| formula | case | theory | remark | adsorption energy (negative if bound) [eV] |
|---|---|---|---|---|
| WCl₅ on unpassivated, bare Ni(111) | coverage 1.20 per nm², intact | rev-vdW-DF2 | the same calculation in r2SCAN+rVV10 missed its lab check | -3.53 |